Simulation summary

When a Bi dopant on a Ni site in CsCl-type NiAl (1 out of 16) is calculated with PBEsol, the near-Fermi-level density of states (DOS, window half-width ≈ 0.4 eV) is 0.376 states/eV per atom.
We ran r2SCAN+D3(BJ) on PdCuBr$_6$ in C2/m and found that its near-Fermi-level density of states (DOS, window half-width ≈ 0.4 eV) is 0.474 states/eV per atom.
When Ge$_2$Si$_5$C in P3m1 is calculated with WC, the near-Fermi-level density of states (DOS, window half-width ≈ 0.4 eV) is 0.099 states/eV per atom.
We ran HSE06 on an Al dopant on a Zn site in BaZnIn$_3$ in I4mm (1 out of 5) and found that its near-Fermi-level density of states (DOS, window half-width ≈ 0.4 eV) is 0.282 states/eV per atom.
When Cl substituting for O in Ca3ZnO in R-3m (1 in 7) is calculated with HSE06, the near-Fermi-level density of states (DOS, window half-width ≈ 0.4 eV) is 0.432 states/eV per atom.
We ran LDA on Nb substituting for Ti in Ti2Rh in I4/mmm (5.56% Nb) and found that its near-Fermi-level density of states (DOS, window half-width ≈ 0.4 eV) is 0.664 states/eV per atom.
When a Zr dopant on a Ti site in CrTi$_2$Ge$_2$ in P4/mbm (1 out of 12) is calculated with HSE12, the near-Fermi-level density of states (DOS, window half-width ≈ 0.4 eV) is 0.268 states/eV per atom.
We ran HSE06 on HfPdNiAl in P63mc and found that its near-Fermi-level density of states (DOS, window half-width ≈ 0.4 eV) is 0.420 states/eV per atom.
When a W dopant on a Nb site (site 2 of 2) in Zr$_3$TaNb$_2$N$_6$ in P3m1 (1 out of 8) is calculated with mTASK, the near-Fermi-level density of states (DOS, window half-width ≈ 0.4 eV) is 0.291 states/eV per atom.
When a Mg dopant on a Co site in Heusler FeCo$_2$Ge in Fm$\bar{3}$m (12.5% Mg doping) is calculated with PBEsol, the near-Fermi-level density of states (DOS, window half-width ≈ 0.4 eV) is 1.029 states/eV per atom, the spin polarization near E$_F$ is -60.03 %, the total spin magnetic moment of the cell is 19.6 μ_B and the maximum spin magnetic moment on a single atom is 2.701 μ_B.
When a Tl dopant on an In site in PdZnIn$_4$ in P4/mmm (1 out of 16) is calculated with r2SCAN+SOC, the near-Fermi-level density of states (DOS, window half-width ≈ 0.4 eV) is 0.320 states/eV per atom.
We ran r2SCAN+SOC on N substituting for O (next to 1 Cu) in Ba2CuO3 in Immm (16.7% N) and found that its near-Fermi-level density of states (DOS, window half-width ≈ 0.4 eV) is 0.281 states/eV per atom.
When a Ru dopant on a Nb site in 2H-NbS$_2$ (1 out of 8) is calculated with r2SCAN+rVV10, the near-Fermi-level density of states (DOS, window half-width ≈ 0.4 eV) is 0.416 states/eV per atom.
We ran HSE06 on Ga substituting for Al in Sc9ZrAl2 in P4/mmm (1 in 4) and found that its near-Fermi-level density of states (DOS, window half-width ≈ 0.4 eV) is 0.938 states/eV per atom.
We ran r2SCAN on TiTa$_2$Mo$_6$ in P$\bar{3}$1m and found that its near-Fermi-level density of states (DOS, window half-width ≈ 0.4 eV) is 0.676 states/eV per atom.
When a Sc dopant on a Hf site in HfPdSn in P6$_3$mc (1 out of 12) is calculated with HSE06, the near-Fermi-level density of states (DOS, window half-width ≈ 0.4 eV) is 0.124 states/eV per atom.
We ran LDA on a Cd dopant on a Ta site (site 1 of 2) in 6R-TaSe$_2$ (1 out of 8) (remark: doubtful: the cells may differ in a second way, such as a distortion that only some of them made, so their differences needn't come from the stated change) and found that its near-Fermi-level density of states (DOS, window half-width ≈ 0.4 eV) is 0.497 states/eV per atom.
We ran r2SCAN+rVV10 on Sb substituting for Mn in MnAl12 in Im-3 (1 in 4) and found that its near-Fermi-level density of states (DOS, window half-width ≈ 0.4 eV) is 0.372 states/eV per atom.
When La3IrO7 in Cmcm is calculated with r2SCAN, the near-Fermi-level density of states (DOS, window half-width ≈ 0.4 eV) is 0.219 states/eV per atom, the spin polarization near E$_F$ is -77.68 % and the maximum spin magnetic moment on a single atom is 0.955 μ_B.
When a neutral Bi vacancy in Pd5BiSe in P4/mmm (28-atom cell) is calculated with r2SCAN (remark: doubtful: the average over energy may be far from the value at the Fermi level itself, and can even change the other way), the near-Fermi-level density of states (DOS, window half-width ≈ 0.4 eV) is 0.576 states/eV per atom.
When BaSrPt in P3m1 is calculated with PBEsol, the near-Fermi-level density of states (DOS, window half-width ≈ 0.4 eV) is 0.476 states/eV per atom.
When a Si dopant on an Al site in MnCo$_2$Al in P4/mmm (1 out of 8) is calculated with r2SCAN, the near-Fermi-level density of states (DOS, window half-width ≈ 0.4 eV) is 0.561 states/eV per atom, the spin polarization near E$_F$ is 33.40 %, the total spin magnetic moment of the cell is 33.34 μ_B and the maximum spin magnetic moment on a single atom is 3.066 μ_B.
When Sn substituting for In in Mg5Zn2In in Fmmm (1 in 4) is calculated with PBEsol, the near-Fermi-level density of states (DOS, window half-width ≈ 0.4 eV) is 0.386 states/eV per atom.
We ran vdW-DF2 on NiGaSn2O6 in R3 and found that its near-Fermi-level density of states (DOS, window half-width ≈ 0.4 eV) is 0.251 states/eV per atom, its spin polarization near E$_F$ is -66.51 % and its maximum spin magnetic moment on a single atom is 1.399 μ_B.